Within PBEsol, the marcasite-type CrSb2 (010) surface (10.1 Å slab) is found to have a density of states within about 0.2 eV of the Fermi level of 0.688 states/eV per atom, a spin polarisation near the Fermi level of 28.61 % and a largest spin moment on one atom of 3.304 μB.

Within PBE, Nb substituting for Zr in Hf3Zr2N5 (space group C2/m) (1 in 6) is found to have a lattice constant a of 5.576 Å, a lattice constant b of 3.220 Å, a lattice constant c of 13.31 Å, a mean distance from the doped site to its 6 nearest neighbours of 2.309 Å and a change in volume per atom of -0.699 %.

An atomically thin sheet of Sb2Te3 (space group R-3m, No. 166) (3-layer-thick film) was studied in PBE+D3(BJ), where its cleavage energy equals 0.5 J/m2.

A sheet of PdTaNbS6 (space group Cm) (1 layer) was studied in r2SCAN+rVV10 (remark: doubtful: it includes the strain energy of another functional's geometry), where its formation energy equals -0.9 eV/atom.

Within PBE, the (001) surface of beta-TaNO (space group P21/c) (7.7 Å film) is found to have an electron affinity of 5.0 eV.

NiSBr (space group Pmmn, No. 59) was studied in rev-vdW-DF2, where its lattice constant a equals 3.368 Å, its lattice constant b equals 4.726 Å, its lattice constant c equals 7.494 Å, its density equals 4.750 g/cm³, its mean distance to the nearest neighbour equals 2.293 Å and its mean spacing of the layers equals 7.495 Å.

titanium niobium boride (TiNbB2) (space group Pmn21, No. 31) was studied in PBE, where its theoretical band gap equals 0.0 eV.

Al substituting for Si in GeSi2O6 (space group C2) (1 in 8) was studied in PBE, where its lattice constant a equals 8.860 Å, its lattice constant b equals 5.062 Å, its lattice constant c equals 5.595 Å, its mean distance from the doped site to its 4 nearest neighbours equals 1.749 Å and its change in volume per atom equals 2.110 %.

Fe_Co in cobalt boride (CoB) (space group Pnma, No. 62) (with 25% iron) was studied in revPBE, where its density of states within about 0.4 eV of the Fermi level equals 0.539 states/eV per atom, its spin polarisation near the Fermi level equals -30.91 %, its net spin moment of the cell equals 0.878 μB and its largest spin moment on one atom equals 0.920 μB.

Within PBE, In_Cd (site 3 of 6) in Cd6Se5Te (space group P3m1, No. 156) (substitution level 1/18) (remark: doubtful: the moment doesn't fit the electron count, so bands are partly filled on this k-mesh) is found to have a net spin moment of the cell of 0.556 μB and a largest spin moment on one atom of 0.091 μB.

The (110) facet of scandium niobium silicide (ScNbSi2) (space group Pmn21, No. 31) (9.8 Å slab) was studied in AM05, where its work function equals 4.1 eV.

Within PBE+D3(BJ), an atomically thin sheet of CdI2-type SnSe2 (4-layer-thick film) is found to have a theoretical band gap of 0.6 eV. In experiments on bulk SnSe2 (P-3m1), the band gap is 1.02 eV.

The (100) surface of TaAs (space group I41md) (6.9 Å film) was studied in LAK (remark: doubtful: it includes the strain energy of another functional's geometry), where its surface energy equals 2.1 J/m2.

Within mBJ, V_Al⁰ (site 1 of 5) in indium aluminum nitride (InAl5N6) (space group Cm, No. 8) (36 atoms/cell) is found to have a net spin moment of the cell of 3 μB and a largest spin moment on one atom of 0.536 μB.

Within PET-MAD-S 1.6 (machine-learned potential), Zr5C2N3 (space group C2/m) is found to have a shear modulus (Hill average) of 157.1 GPa, a Young's modulus (Hill average) of 378.8 GPa, a Poisson's ratio (Hill average) of 0.206, a longitudinal speed of sound in a polycrystal of 7.823 km/s, a transverse speed of sound in a polycrystal of 4.762 km/s and an elastic Debye temperature of 674.5 K.

Within PBEsol, Y2VPO8 (space group I-4m2, No. 119) (remark: doubtful) is found to have a hole mass (harmonic mean over directions) of 4.384 m_e.